Calculated properties

Task: estimate the r²SCAN+rVV10 result for a (111)-oriented cubic W surface (space group Im-3m, #229) (10.9 Å slab).
Answer: electron work function 4.29 eV
As measured, it has a work function of 4.47 eV (bcc, single crystal, (111) face, field emission retarding potential).

Q: What does r2SCAN meta-GGA give for a neutral Zr-on-Hf antisite in HfZr3C4 (space group Pm-3m) (32-atom cell, from the pure elements)?
A: The defect formation energy is 0.12 eV.

Task: estimate the DFT (PBE) result for a (11-20)-oriented rhombohedral PbSnSe2 surface (space group R-3m, #166) (4.3 Å slab).
Answer: computed E_gap 1.21 eV

Task: estimate the DFT (PBEsol) result for a neutral B interstitial in HfTiN2 (space group P-6m2) (36-atom cell).
Answer: N(E) within ~0.4 eV of E_F 0.308 states/eV per atom

Q: What does DFT (PBEsol) give for a gallium dopant on a silicon site (GaSi) in ringwoodite (Mg2SiO4) (12.5% Ga-doped)?
A: The total magnetic moment per cell is 0.999 μB and the largest atomic spin magnetic moment is 0.080 μB.

Task: estimate the SCAN result for a (11-20)-oriented trigonal GeC5 surface (space group P3m1, #156) (8.3 Å slab) (remark: doubtful: it includes the strain energy of another functional's geometry).
Answer: E_surf 0.69 J/m^2

Task: estimate the r2SCAN meta-GGA result for a (11-20)-oriented trigonal ordered Mg0.5Zn0.5O surface (space group P3m1, #156) (6.6 Å slab).
Answer: IP 5.91 eV

Task: estimate the r2SCAN meta-GGA result for rhombohedral Nb4C3 (space group R-3m, #166).
Answer: computed E_gap 0.00 eV

Q: What does DFT (PBEsol) give for a thin (111)-oriented layer of NiSi2 (thickness ≈ 12 Å, Ti substituted for the outermost Si)?
A: The average nearest-neighbor distance is 2.318 angstrom, the height difference Δz between the highest and lowest atoms is 11.14 angstrom and the distance from a substituent to the closest unsubstituted atom of the slab is 2.388 angstrom.

Task: estimate the HSEsol result for a (001)-oriented rocksalt SrS surface (14.8 Å slab).
Answer: E_vac − E_CBM 1.98 eV

Task: estimate the PBEsol+D3 result for an isolated sheet of monoclinic Bi2Sb2Se3Te3 (space group Pm, #6) (1-layer slab) (remark: doubtful).
Answer: IP 5.78 eV

Task: estimate the DFT (PBEsol) result for the (110) surface of Ru (space group Fm-3m) (6.7 Å film).
Answer: E_surf 3.26 J/m^2

Q: What does RPBE give for a neutral vacant silicon site (VSi) (site 2 of 5) in rhombohedral ordered Sn0.375Si0.625 (space group R3m, #160) (32 atoms per supercell)?
A: The N(E) within ~0.4 eV of E_F is 0.144 states/eV per atom.

Q: What does MACE-MPA-0+D3(BJ) (machine-learned potential) give for monoclinic Bi3Sb3SeS2Te6 (space group Cm, #8)?
A: The isotropic shear modulus μ (Hill approximation) is 18.28 GPa, the Hill Young's modulus E_H is 46.58 GPa, the maximum zone-centre phonon frequency ω_max of the modelled cell is 203.6 cm^-1 and the mixing enthalpy with respect to R3m BiSbSeTe2 and R3m BiSbSTe2 is 1.879 meV atom⁻¹.

Q: What does r2SCAN meta-GGA give for a (110)-oriented D03 Cu3Al surface (4.1 Å slab) (remark: doubtful: it includes the strain energy of another functional's geometry)?
A: The E_surf is 1.58 J/m^2.

Q: What does r²SCAN+D3(BJ)-ATM give for a sheet of MoReS4 (space group C2/m) (2 layers)?
A: The electron work function is 4.52 eV.